DFT results

BaMg4Ge2Si [P4/mmm, tetragonal] by SevenNet-l3i5 (machine-learned potential) → formation enthalpy -0.3 eV per atom
Sr2Ca2Bi2S [I4/mmm, tetragonal] by DFT (PBEsol) → formation enthalpy -1.3 eV per atom
BaCd2 [P6/mmm, hexagonal] by MS-B86bl (remark: doubtful: it relaxed to a cell whose proportions differ from the given one's by over 8%) → formation enthalpy -0.3 eV per atom
KSr2NSe [P4/mmm] by DFT (PBEsol) → formation enthalpy -0.8 eV per atom
Cd6HgS6Se [R3m] by HSE06 hybrid DFT → formation enthalpy -0.7 eV per atom
Mg2CdZn2S5 [I-4m2, tetragonal] by PET-MAD-S 1.6+D3(BJ) (machine-learned potential) → formation enthalpy -1.3 eV per atom
KNaCa2Br6 [R3] by r2SCAN meta-GGA → formation enthalpy -2.2 eV per atom
ZrPt2S5Se [Cm, monoclinic] by r2SCAN meta-GGA (remark: doubtful: it includes the strain energy of another functional's geometry) → formation enthalpy -0.8 eV per atom
AgCo2BO4 [I-42m, tetragonal] by r2SCAN meta-GGA (remark: not the ground state) → formation enthalpy -1.4 eV per atom
BaScHg2Al2 [P-3m1, trigonal] by DFT (PBEsol) → formation enthalpy -0.5 eV per atom
ReNb2S2Se4 [P3m1, trigonal] by HSE06 hybrid DFT (remark: doubtful: it includes the strain energy of another functional's geometry) → formation enthalpy -0.7 eV per atom
MgZn5TeSSe4 [Cm, monoclinic] by DFT-LDA (remark: doubtful: it includes the strain energy of another functional's geometry) → formation enthalpy -0.7 eV per atom
Cs4Br2IClF4 [Amm2, orthorhombic] by DFT (PBEsol) → formation enthalpy -1.9 eV per atom
Hf2AgNi3Al2 [P-4m2, tetragonal] by r2SCAN+rVV10 → formation enthalpy -0.5 eV per atom
Zr3TaV4Ge4 [I4mm, tetragonal] by PET-MAD-S 1.6 (machine-learned potential) → formation enthalpy -0.7 eV per atom
Pt2CuIn [Cmmm, orthorhombic] by DFT (PBEsol) → formation enthalpy -0.3 eV per atom